Relaxed structures from a DFT study of an O vacancy near the interface of amorphous La2O3 on amorphous SiO2

They can include metastable forms and reference structures, such as a clean host or a free molecule. Learned potentials proposed many of the starting structures, and made any amorphous part.

A periodic cell (La72O247Si70, charge +2), relaxed in HSE06:
389
Lattice="11 11 0 -11 11 0 0 0 26.0342" pbc="T T T"
La 4.787 10.457 0.028
O 1.292 5.444 0.063
La -5.849 10.364 0.106
Si 1.387 14.898 0.053
Si 1.299 3.858 0.16
O -5.28 8.009 0.316
O 5.526 8.081 0.298
O 0.939 8.187 0.27
La 1.303 11.881 0.434
O 7.344 10.809 0.5
La -9.608 11.788 0.474
O 1.03 19.166 0.481
O -3.535 10.759 0.597
La -2.245 14.018 0.743
La -2.291 3.023 0.787
O 9.887 11.5 0.773
O 0.097 14.308 0.824
O 2.686 3.337 0.889
O -1.011 11.416 0.855
O 2.72 14.405 0.893
O 0.123 3.165 1.038
La -0.671 6.502 0.963
La -0.652 17.384 1.038
O 2.93 10.426 1.12
O -7.542 11.143 1.134
La 2.806 7.138 1.319
La 2.94 17.775 1.286
O -5.043 14.35 1.544
O 6.118 14.213 1.565
O -2.201 5.028 2.223
O -2.206 15.92 2.227
La 7.076 9.08 2.348
O 5.308 10.629 2.379
O -5.35 10.515 2.567
La -4.575 16.424 2.635
O 1.013 17.19 2.6
O 0.919 6.19 2.674
O -1.289 8.441 2.665
La -3.627 8.967 2.704
O -1.593 19.194 2.699
La -4.541 5.263 2.787
O -9.841 10.832 2.827
O 1.209 12.022 2.839
O -2.454 13.013 2.815
O 4.128 5.916 2.882
O 8.561 13.117 2.879
O 4.103 16.588 2.957
O -7.906 8.358 3.156
La 9.879 11.181 3.203
La 2.702 4.107 3.324
La -0.888 11.109 3.3
La -4.653 12.736 3.285
O 2.692 8.313 3.358
La -7.565 10.72 3.445
La 3.04 10.674 3.484
La 6.318 12.521 3.528
La 2.63 14.757 3.452
La 0.771 19.298 3.63
O 6.452 7.518 3.986
O -4.557 7.403 4.09
O 7.809 10.431 4.087
O 3.871 13.013 4.205
O -7.543 13.111 4.171
La -1.374 3.969 4.281
La 0.283 7.646 4.263
La -1.582 14.983 4.34
O -4.246 15.066 4.369
O 6.897 14.979 4.534
O -2.851 10.072 4.639
O 1.009 3.838 4.825
La -6.957 7.105 4.922
La 4.067 7.343 4.869
O 0.789 14.756 4.939
O -0.713 1.684 4.957
O 0.914 10.157 4.957
O -1.056 12.69 5.058
La -2.411 19.106 5.241
O -0.542 20.505 5.219
O -4.739 12.531 5.545
La 1.485 1.643 5.637
O 3.661 5.045 5.566
O -1.012 5.874 5.641
O 3.526 15.891 5.626
O -1.71 16.921 5.687
O 1.729 18.46 5.725
O -8.305 10.541 5.829
O 6.374 12.351 5.885
La 0.956 12.59 5.919
O 3.861 9.606 5.981
O 1.86 7.392 6.16
La -5.628 14.606 6.218
La -3.567 8.39 6.252
La 5.387 14.569 6.286
La 8.622 11.815 6.379
La -2.723 11.954 6.463
La 1.493 5.157 6.799
La 1.423 16.28 6.756
O -5.817 8.185 6.857
La 1.743 9.518 7.018
La 1.16 20.392 7.069
O -2.15 2.925 7.511
O -0.328 11.101 7.536
O -2.436 14.159 7.527
O 1.67 2.751 7.624
La 5.173 10.793 7.622
O -2.434 19.162 7.624
O -3.687 10.244 7.652
O 1.353 13.914 7.744
La -6.201 10.401 7.777
O 10.587 11.205 7.831
O -4.669 5.06 7.857
La -2.194 5.499 7.874
La -2.402 16.812 7.937
O -2.194 7.833 8.034
O -4.799 15.979 8.093
O -5.905 12.979 8.232
O 7.412 11.174 8.336
O 5.008 13.131 8.264
O 2.943 10.926 8.525
O -0.031 5.111 8.627
O -8.296 9.907 8.649
O -0.181 16.42 8.558
O 2.751 16.879 8.655
O 2.907 5.272 8.865
La -6.162 6.757 9.013
La -0.314 2.607 9.06
La -1.527 9.835 9.107
La 7.169 13.557 9.202
La -0.546 14.075 9.191
La 4.777 6.586 9.315
La 9.224 9.933 9.265
La -3.991 13.93 9.284
La 2.99 13.356 9.35
La -7.772 13.806 9.37
O 5.045 8.931 9.594
O -5.888 9.134 9.771
O -2.091 12.412 9.976
O -2.527 4.422 10.068
O -2.46 15.564 10.167
O 9.154 12.339 10.262
O 0.385 8.903 10.415
La 1.214 17.142 10.421
La 1.228 5.823 10.495
O 0.082 19.529 10.542
O 1.224 3.523 10.689
O 1.145 14.662 10.689
La 2.682 9.829 10.794
La -8.162 9.754 10.896
O -8.295 12.134 10.909
O -4.864 6.602 11.089
O 3.213 7.096 11.148
O 2.466 12.057 11.131
O 6.139 6.544 11.198
O 3.207 18.261 11.182
O -2.42 9.812 11.333
O 4.092 14.633 11.332
O 8.394 9.808 11.472
O 6.485 13.237 11.486
O -6.76 14.783 11.46
La -4.573 8.85 11.629
La 6.293 8.852 11.643
O -4.425 13.367 11.592
La -3.022 5.302 12.021
La -2.393 12.151 12.178
Si 5.32 14.07 12.236
La -2.948 16.341 12.216
O -6.105 10.486 12.438
O 4.746 10.47 12.362
La 8.536 12.152 12.356
Si -5.585 14.14 12.399
La 2.043 2.498 12.573
O -0.296 6.275 12.581
La -0.679 8.775 12.595
La 1.953 13.686 12.61
O -0.373 17.251 12.689
La -0.745 19.737 12.672
La 4.286 17.093 12.789
La 4.261 6.049 12.895
O 1.572 9.653 13.043
O 0.014 12.492 13.039
O 5.942 15.364 12.98
O 0.065 1.483 13.073
O -9.479 9.701 13.084
O -2.197 3.394 13.242
O 1.92 4.987 13.158
O -5.001 15.406 13.209
O 1.956 16.114 13.19
O -2.781 7.639 13.315
O -6.386 13.049 13.347
O 4.567 13.038 13.297
O -2.156 14.351 13.274
O -2.842 18.592 13.355
Si 4.693 11.439 13.635
Si -6.241 11.445 13.702
Si 0.566 5.613 13.794
O -5.277 7.694 13.825
Si 0.573 16.632 13.85
O 5.67 7.718 13.884
O -1.462 10.667 13.956
O 9.563 10.688 14.042
O -7.667 11.193 14.438
Si -0.393 11.768 14.441
Si -0.363 0.8 14.485
Si -8.956 10.196 14.515
Si 2.059 10.171 14.48
O 3.328 11.185 14.467
O 6.07 11.276 14.526
Si -3.836 7.758 14.552
Si 7.12 7.754 14.598
Si -1.568 3.515 14.713
O -0.29 4.531 14.653
O -4.92 11.336 14.659
Si -1.518 14.468 14.743
O -0.189 15.43 14.657
O 0.983 6.815 14.859
O 0.93 17.823 14.949
O 0.873 11.052 15.191
O -1.074 2.064 15.281
O 2.535 8.869 15.335
O -10.095 11.115 15.258
O -1.06 13.006 15.312
O 3.535 6.325 15.42
O -8.5 8.893 15.376
O -3.66 9.148 15.388
O 7.352 9.153 15.393
O 3.515 17.373 15.426
O -3.553 6.584 15.642
O -2.74 4.093 15.691
Si 2.237 7.345 15.723
O -2.661 15.131 15.711
O -3.579 17.59 15.699
Si 2.213 18.366 15.768
Si -4.296 10.52 15.925
Si 6.672 10.532 15.854
O -5.321 15.769 16.209
O 5.635 15.804 16.151
Si -3.763 5.158 16.347
Si -3.722 16.149 16.397
Si 4.263 5.413 16.62
O 7.747 11.465 16.629
Si 4.224 16.435 16.607
O -3.182 11.404 16.707
O -5.519 10.245 16.947
O 5.443 10.247 16.863
O 3.157 4.291 16.974
O 3.103 15.323 16.968
O 2.082 7.325 17.331
O 2.078 18.329 17.382
O 0.978 2.907 17.685
O 4.483 6.438 17.848
O 0.934 13.945 17.772
O -3.419 5.185 17.942
O 4.468 17.415 17.87
O -1.13 1.365 18.032
Si 8.262 12.173 17.986
O -3.38 16.169 17.995
Si -2.724 12.165 18.055
Si 2.384 3.526 18.173
O -1.118 12.357 18.17
O -3.44 13.61 18.206
O 7.546 13.609 18.204
Si 2.363 14.565 18.195
Si 3.325 7.454 18.38
Si 5.181 9.898 18.412
Si 3.325 18.434 18.43
O -7.099 8.916 18.531
O 3.899 8.936 18.495
Si -5.827 9.888 18.483
O -7.622 13.349 18.636
O 3.379 13.39 18.618
Si -0.262 2.57 18.677
O -1.234 3.862 18.819
Si -0.258 13.572 18.811
Si -2.852 3.972 18.855
Si -2.884 14.947 18.944
O 6.505 9.17 19.043
O -1.266 14.83 19.02
O -4.506 9.166 19.127
O 4.843 11.257 19.222
O -6.204 11.226 19.314
O 7.888 11.321 19.294
O 1.971 4.533 19.382
O -3.179 11.365 19.372
O 1.984 15.565 19.419
O 2.834 6.967 19.809
Si -7.268 12.315 19.821
Si 3.786 12.335 19.766
O 2.872 17.961 19.881
Si -3.413 9.939 20.044
Si 7.602 9.913 19.986
O 0.322 2.183 20.141
O -1.959 9.246 20.248
O 0.4 13.183 20.249
O 9.032 9.185 20.256
O -8.604 11.569 20.337
O 2.471 11.554 20.288
O -3.305 4.123 20.396
Si 2.521 5.552 20.504
O -3.448 15.055 20.462
Si 2.51 16.557 20.578
O 3.893 4.881 21.026
O -6.641 13.206 21.024
O 4.449 13.211 20.962
Si 1.027 1.054 21.065
Si 1.14 12.012 21.095
O -0.002 21.826 21.139
O 0.327 8.216 21.173
O 0.083 10.808 21.175
O 3.833 15.845 21.157
Si -0.729 9.429 21.308
O 0.335 19.238 21.297
Si -0.759 20.426 21.336
O 6.833 10.161 21.381
O -4.162 10.165 21.456
O 1.51 5.947 21.717
O 1.484 16.955 21.779
Si 4.452 14.549 21.863
Si -6.666 14.584 21.862
Si -3.488 3.854 21.968
Si -3.622 14.815 22.047
Si 1.353 7.502 22.205
O 2.87 8.126 22.201
O 5.934 14.918 22.333
Si 1.333 18.491 22.331
O 2.86 19.095 22.344
O 8.035 13.387 22.448
O 1.45 1.656 22.509
O 1.682 12.533 22.537
O -3.058 13.362 22.542
O -5.197 14.846 22.457
O -2.755 4.995 22.827
O -1.429 9.432 22.754
O -1.457 20.459 22.779
Si -4.668 10.046 22.946
Si 6.301 10.139 22.87
O -2.928 15.99 22.889
O 3.324 3.469 23.122
O 4.751 9.723 23.072
O -6.213 9.645 23.198
O 3.611 14.264 23.224
Si 3.87 8.402 23.415
Si -7.111 8.332 23.543
O 6.35 11.614 23.532
Si 2.306 2.311 23.723
O 0.848 7.791 23.709
O -4.589 11.477 23.705
O 4.889 7.218 23.801
O -3.783 8.966 23.759
O 7.158 9.097 23.758
Si 7.564 12.676 23.835
Si 2.516 13.166 23.77
O -6.082 7.14 23.868
Si -2.187 8.689 23.939
Si 8.734 8.737 23.944
Si -3.455 12.639 23.945
O 0.838 18.732 23.856
O -1.888 7.126 24.01
O -2.044 18.16 23.956
Si -2.574 5.674 24.278
Si -2.723 16.73 24.31
O 8.778 11.825 24.496
O -2.171 11.893 24.626
O 1.248 3.058 24.726
O 0.944 10.361 24.728
O -7.74 12.451 24.676
O 1.44 13.985 24.683
O 3.034 8.72 24.787
O 3.383 12.293 24.829
O -7.922 8.607 24.942
Si 1.326 8.848 24.898
O -9.975 10.27 24.863
O 7.034 13.731 24.909
O -4.005 5.999 24.988
O -4.048 13.663 25.011
O -4.134 17.059 25.075
Si 1.373 19.748 25.057
Si -5.384 6.771 25.31
Si 5.45 6.823 25.294
O -1.698 4.909 25.352
O -1.76 9.312 25.366
O 9.177 9.318 25.388
O -1.82 15.97 25.366
La -6.269 14.408 25.667
Si 8.792 10.854 25.831
La 4.898 14.374 25.756
Si -2.113 10.818 25.894
O 1.377 16.472 25.903
O 4.478 5.725 25.955
O 4.696 16.645 26.017

A periodic cell (La72O247Si70, charge +1, net moment 1 μB), relaxed in HSE06:
389
Lattice="11 11 0 -11 11 0 0 0 26.0342" pbc="T T T"
Si 1.332 3.788 0.142
La -6.047 10.496 0.122
La 4.728 10.524 0.053
O 5.608 8.135 0.233
O -5.138 8.194 0.196
O 4.712 16.854 0.194
O 0.971 8.09 0.336
La 1.246 11.96 0.317
O 0.965 19.262 0.335
O 7.331 10.816 0.465
La -9.699 11.787 0.531
La -2.378 2.944 0.689
O -3.566 10.989 0.66
O 2.725 14.484 0.728
La -0.747 6.344 0.839
O 9.919 11.323 0.83
O 0.178 14.319 0.833
La -0.753 17.582 0.801
O 2.709 3.309 0.929
La -2.233 14.152 0.879
O 0.073 3.217 0.986
O -0.996 11.42 0.973
O -7.923 10.555 1.137
O 2.807 10.592 1.091
La 2.741 6.76 1.304
La 2.784 18.04 1.379
O 6.05 14.172 1.488
O -4.897 14.221 1.596
O -2.33 4.882 2.057
O -2.256 16.111 2.055
La 7.079 9.025 2.245
La -3.599 8.916 2.271
O 5.215 10.684 2.344
O -5.54 10.524 2.446
O 0.924 17.064 2.373
O -1.49 7.931 2.467
O -1.743 19.225 2.47
O 0.797 5.904 2.578
La -4.488 16.411 2.654
La -4.675 5.242 2.756
O 8.605 12.992 2.763
O 4.089 5.618 2.879
O -9.75 11.707 3.009
O -2.23 13.263 3.044
O 3.86 16.581 3.108
La 2.017 14.981 3.186
O 2.716 8.107 3.255
O -8.287 8.339 3.288
La 10.028 10.869 3.276
O 1.526 12.434 3.276
La 2.966 3.644 3.423
La 2.931 10.422 3.418
La -4.434 12.425 3.428
La 6.49 12.5 3.396
La -7.765 10.594 3.506
La -0.817 11.37 3.514
O -4.601 7.452 3.825
La -1.001 3.865 3.859
O 6.295 7.561 3.874
O -2.918 10.295 4.034
La 0.228 7.514 4.079
O 7.792 10.438 4.066
O -6.662 13.042 4.313
La 0.07 18.071 4.282
O 6.629 14.863 4.432
O -4.211 15.354 4.529
O 0.67 9.834 4.56
O 1.16 3.574 4.8
La 4.054 6.995 4.794
O -0.917 1.634 4.939
La -6.965 7.291 4.884
La -1.87 14.835 4.898
O 0.469 15.626 4.854
O -0.685 20.214 5.141
O -0.694 12.69 5.433
O 3.028 14.412 5.354
O 3.639 4.843 5.545
O -0.88 5.606 5.458
La 8.11 8.383 5.481
O -1.885 17.321 5.606
O 6.114 12.321 5.747
O -3.872 12.851 5.657
La -3.658 8.732 5.789
O -8.609 10.593 5.828
O 3.115 10.887 5.819
La 1.606 12.739 5.836
La 1.103 1.496 5.923
O 1.885 7.345 6.018
O 1.685 18.276 5.969
O -5.848 8.971 6.123
La -5.571 14.418 6.138
La 8.414 11.957 6.346
La 5.253 14.612 6.263
O 4.214 16.802 6.648
La 1.466 5.109 6.731
La 1.461 9.466 6.89
La 1.881 16.164 6.94
La -2.239 12.038 7.06
La 1.094 20.268 7.086
O -2.187 14.569 7.45
O -2.236 2.881 7.541
La -2.233 5.315 7.543
O -3.662 10.299 7.532
La 4.953 10.876 7.536
O -2.879 7.497 7.621
O -0.65 10.199 7.561
O 10.567 11.194 7.651
O 1.505 2.83 7.763
O -2.41 19.314 7.804
La -6.114 10.401 7.876
O 1.375 13.866 7.897
La -2.258 17.009 7.994
O -4.587 4.65 8.125
O -5.904 13.056 8.211
O -4.73 16.114 8.172
O 7.295 11.245 8.288
O 4.851 13.071 8.262
O -0.115 5.249 8.508
O -8.232 9.632 8.636
O 2.833 10.249 8.573
O 0.039 16.62 8.595
O 2.883 5.375 8.812
La -5.945 6.47 8.902
La -1.987 9.107 9.02
O 2.999 16.325 9.149
La 4.765 6.725 9.219
La 7.077 13.576 9.243
La -4.009 14.195 9.214
La -0.43 2.847 9.265
La 9.172 10.118 9.251
La -7.824 13.94 9.347
La -0.477 14.337 9.293
O -5.49 8.839 9.493
La 3.104 13.881 9.549
O -2.136 12.616 9.67
O 5.131 9.045 9.839
O -2.351 4.3 10.091
O -2.372 15.731 10.182
O 9.117 12.33 10.304
La 1.107 6.052 10.419
O -0.277 8.12 10.423
La 1.308 17.207 10.591
O 0.302 19.689 10.642
O 1.178 3.696 10.741
La 3.032 9.914 10.798
O -8.448 12.2 10.813
La -8.473 9.768 10.898
O 1.151 14.753 10.866
O -4.845 6.45 11.117
O 3.172 7.202 11.116
O 2.682 12.226 11.104
O 6.118 6.531 11.191
O -2.61 9.825 11.256
O 3.208 18.422 11.347
O 8.48 9.817 11.512
O -4.425 13.457 11.482
O -6.801 14.792 11.468
La -4.723 8.761 11.611
O 6.51 13.348 11.593
O 4.143 14.774 11.635
La 6.391 8.82 11.718
La -2.402 12.118 11.912
La -2.948 5.243 12.008
La -2.993 16.354 12.248
O -6.21 10.472 12.349
O 4.915 10.553 12.388
La 8.532 12.151 12.415
Si -5.593 14.148 12.361
La 2.021 2.562 12.546
Si 5.402 14.143 12.457
La -0.804 8.671 12.566
O -0.303 6.198 12.683
La 1.99 13.63 12.716
O -0.313 17.304 12.691
La -0.742 19.769 12.731
La 4.218 6.065 12.823
La 4.296 17.065 12.829
O 1.552 9.596 12.91
O -0.018 12.465 12.867
O 0.086 1.479 13.143
O -9.546 9.727 13.162
O -2.182 14.308 13.186
O -5.027 15.401 13.201
O 6.064 15.403 13.201
O -2.128 3.364 13.284
O 1.976 4.986 13.276
O -2.835 7.576 13.28
O -6.358 13.013 13.281
O 1.963 16.092 13.269
O -2.831 18.578 13.399
O 4.641 13.069 13.464
Si -6.272 11.409 13.638
Si 4.749 11.454 13.694
O -1.563 10.706 13.796
Si 0.595 5.574 13.877
O -5.311 7.678 13.884
O 5.674 7.688 13.907
Si 0.571 16.637 13.877
O 9.569 10.686 14.107
Si 2.019 10.125 14.349
Si -0.45 11.757 14.272
O 3.301 11.143 14.363
O -7.679 11.202 14.428
Si -3.848 7.721 14.55
Si -0.348 0.793 14.55
Si 7.113 7.72 14.633
Si -8.961 10.209 14.569
O -4.958 11.238 14.593
O 6.102 11.272 14.613
O -0.272 15.455 14.626
O -0.226 4.463 14.743
Si -1.561 14.436 14.659
Si -1.529 3.488 14.767
O 0.957 6.783 14.954
O 0.819 11.026 15.013
O 0.928 17.812 14.995
O -1.033 12.992 15.2
O 2.487 8.865 15.271
O -10.088 11.112 15.345
O -1.078 2.033 15.36
O 3.541 6.349 15.433
O -8.479 8.891 15.392
O -3.606 9.117 15.356
O 7.35 9.109 15.447
O 3.528 17.367 15.45
O -2.723 15.055 15.639
O -2.715 4.078 15.714
O -3.526 6.572 15.654
Si 2.236 7.354 15.743
O -3.585 17.536 15.704
Si 2.227 18.363 15.782
Si -4.283 10.478 15.863
Si 6.692 10.494 15.919
O -5.354 15.728 16.195
O 5.664 15.799 16.198
Si -3.731 5.149 16.361
Si -3.75 16.081 16.362
Si 4.244 5.403 16.61
O -3.173 11.403 16.602
Si 4.255 16.443 16.627
O 7.777 11.383 16.73
O -5.458 10.179 16.936
O 5.412 10.23 16.871
O 3.116 4.301 16.971
O 3.145 15.322 16.991
O 2.121 7.374 17.358
O 2.094 18.337 17.396
O 0.979 13.928 17.722
O 1.003 2.847 17.757
O 4.494 6.4 17.859
O 4.497 17.438 17.877
O -3.36 5.183 17.952
Si -2.685 12.117 17.961
O -1.08 12.332 18.042
O -3.382 16.101 17.953
O -1.1 1.32 18.147
Si 8.289 12.152 18.055
Si 2.399 3.524 18.195
O -3.421 13.544 18.168
O 7.591 13.604 18.187
Si 2.391 14.549 18.194
Si 3.357 7.424 18.418
Si 5.205 9.877 18.425
Si 3.346 18.448 18.431
O -7.085 8.932 18.545
Si -5.787 9.872 18.478
O 3.95 8.895 18.572
O 3.396 13.365 18.624
O -7.551 13.393 18.654
Si -0.235 13.533 18.724
Si -0.224 2.533 18.772
O -1.199 3.828 18.893
Si -2.817 3.959 18.862
O -1.242 14.789 18.936
Si -2.862 14.886 18.891
O 6.58 9.173 18.962
O -4.505 9.137 19.181
O 4.865 11.232 19.241
O -6.141 11.244 19.26
O -3.077 11.274 19.266
O 1.974 4.527 19.402
O 7.867 11.366 19.394
O 1.983 15.538 19.419
O 2.878 6.921 19.848
Si -7.21 12.312 19.8
Si 3.79 12.3 19.768
O 2.884 17.95 19.868
Si 7.63 9.895 19.97
Si -3.392 9.931 20.058
O 0.384 2.179 20.242
O 9.086 9.208 20.193
O 0.39 13.121 20.168
O -8.551 11.548 20.273
O 2.468 11.51 20.261
O -3.327 4.098 20.385
O -1.978 9.193 20.356
O -3.401 14.991 20.413
Si 2.524 5.518 20.549
Si 2.532 16.542 20.557
Si 1.128 11.979 21.05
O -6.597 13.152 21.045
O 4.431 13.174 20.977
O 3.851 4.803 21.117
Si -9.872 12.012 21.098
O 3.875 15.832 21.095
O 0.321 8.184 21.238
O 0.075 10.777 21.183
O 0.365 19.216 21.209
O 0.077 21.802 21.154
O 6.801 10.002 21.341
Si -0.714 20.415 21.288
Si -0.729 9.399 21.386
O -4.133 10.312 21.439
O 1.512 5.928 21.755
Si 4.45 14.536 21.838
O 1.53 16.954 21.771
Si -6.616 14.515 21.908
Si -3.494 3.876 21.962
Si -3.56 14.794 22.003
O 2.857 8.127 22.242
Si 1.353 7.476 22.265
O -8.094 8.121 22.272
O 5.927 14.879 22.333
Si 1.38 18.514 22.262
O -5.129 14.828 22.412
O -9.341 12.518 22.546
O 1.66 12.546 22.475
O -2.971 13.369 22.542
O 8.089 13.447 22.488
O -2.831 5.117 22.747
O -1.455 20.443 22.715
Si 6.324 10.051 22.847
O -2.877 16.017 22.786
O -1.358 9.417 22.865
Si -4.632 10.112 22.929
O -6.179 9.689 23.128
O 4.767 9.698 23.112
O -7.527 14.322 23.238
O 3.568 14.311 23.184
O 6.456 11.539 23.445
Si -7.093 8.391 23.493
Si 3.859 8.396 23.458
O -3.775 8.96 23.663
O 7.177 8.98 23.697
O -4.5 11.511 23.736
Si 2.475 13.201 23.709
O 4.842 7.178 23.824
O 0.862 7.741 23.777
Si 7.574 12.664 23.824
Si -8.531 13.139 23.815
O 0.859 18.826 23.756
O -6.125 7.168 23.896
O -1.93 18.132 23.933
Si -2.236 19.697 23.883
Si -2.212 8.726 24.02
Si -3.375 12.691 23.97
Si -2.662 5.681 24.25
O -1.943 7.152 24.19
Si -2.665 16.706 24.229
O 8.807 11.894 24.572
O 1.361 14.006 24.59
O -10.005 10.383 24.746
O -2.089 11.975 24.685
O 1.352 2.851 24.779
O 3.034 8.745 24.828
O 0.878 10.296 24.804
O -7.566 12.32 24.818
O 3.314 12.307 24.761
O -7.928 8.725 24.855
O 6.917 13.676 24.863
Si 1.371 19.87 24.944
O -4.109 5.947 24.961
Si 1.329 8.796 24.983
O -3.978 13.758 24.982
O -4.064 17.102 24.977
O -1.79 4.794 25.219
Si 5.526 6.848 25.281
Si -5.395 6.872 25.341
O 9.162 9.3 25.326
O -1.769 15.925 25.268
O -1.904 9.395 25.459
La 4.863 14.56 25.695
Si 8.8 10.818 25.839
La -6.118 14.413 25.766
O 1.327 16.54 25.751
O 1.34 5.349 25.906
O 4.641 5.716 26.02
Si -2.133 10.937 25.977
Si 1.362 14.98 25.966
